Simulation summary

PBEsol ΔSCF on r²SCAN+rVV10 geometries run on chlorinated α-Al2O3(0001), with 5.1 terminal Cl and 5.1 bridging OH per nm², surface Al atom (bonded to 6 O; 3.6 Å below the surface's top heavy atom; one of 14 alike) (remark: its lab check passed, but had no case like this) finished: Al 2p3/2 binding energy shift relative to the substrate peak = -0.24 eV
PBEsol ΔSCF on r²SCAN+rVV10 geometries run on bare RuAl(110), surface Al atom (bonded to 6 Ru and 3 Al, and to 2 O and Ru of the adsorbate; 0.1 Å below the adsorbate-free surface's top heavy atom; one of 2 alike) beside intact adsorbed RuO4, coverage 1.00 per nm² (remark: its lab check passed, but had no case like this; partly dissociated, with a bond stretched by over 18%; at best metastable, as a reacted form is lower) finished: Al 2p3/2 binding energy shift relative to the substrate peak = 0.93 eV
PBEsol ΔSCF on r²SCAN+rVV10 geometries run on clean AlN(101̄0) slab, Al atom (in CH3AlCl; bonded to C and Cl, and to 2 N and Al of the surface) of reacted AlMe2Cl (split into CH3AlCl (on Al and N) and CH3 (on Al)), areal coverage of 1.08 per square nanometer (remark: not checked against measurements; other products may be lower) finished: Al 2p3/2 core-level shift (CLS) referenced to Al coordinated by 2 C and Cl in the free AlMe2Cl molecule = -1.61 eV
RPBE ΔSCF on r²SCAN+rVV10 geometries run on clean NiAl(110) slab, surface Al atom (bonded to 6 Ni and 2 Al, and to 2 O of the adsorbate; 0.3 Å above the adsorbate-free surface's top heavy atom) beside reacted O3 (split into 3 × O (on Al and Ni)), areal coverage of 1.08 per square nanometer (remark: its lab check passed, but had no case like this; other products may be lower) finished: Al 2p3/2 binding energy shift relative to the substrate peak = 0.61 eV